Calculated properties

RPBE//r2SCAN+rVV10 predicts that the reaction BH3(g) → BH2* + H* (dissociative adsorption) at the two atoms of the upper terrace's last dimer (bare Si and bare Si) on otherwise H-passivated Si(001)-2×1 surface with rebonded SB steps (4.73 nm² cell) (remark: r2SCAN+rVV10 missed its lab check on barriers) has an activation barrier (from the adsorbed state) of 0.07 eV, a transition-state energy (relative to the separated reactants) of -1.73 eV and a reverse barrier of 0.04 eV. r2SCAN predicts that Er-doped tetragonal (P42/nmc) Hf0.5Zr0.5O2 with Er on 6.25% of cation sites and compensating vacancies on 1.56% of O sites (clamped to the polar phase's (001) plane at 0% biaxial strain, in its own lowest orientation, one quasi-random Hf15Zr15Er2O63 cell) (remark: not checked against measurements; the tetragonal cell is distorted, and is tetragonal only on average) has a mean optical permittivity of 4.80.